r2SCAN+D4 predicts that PtAuTe2 (R3m) has an energy of formation of -0.18 eV/atom.
Boltzmann equation in the hybrid HSE06 predicts that K6MgCl8 (P63/mmc) has a mean width of the phonons, as a share of their frequency, at 300 K by the Boltzmann equation in HSE06 of 5.96 %.
r²SCAN gives Ti4VN4 (I4/m) a density of 5.35 g/cm³, an energy above competing phases of 25 meV/atom, a cohesive energy of 6.45 eV/atom and a states at Fermi level of 0.35 per eV per atom.
r²SCAN gives Cs6Sr2Si2S8IBr (P21, #4) a bulk modulus of 15 GPa.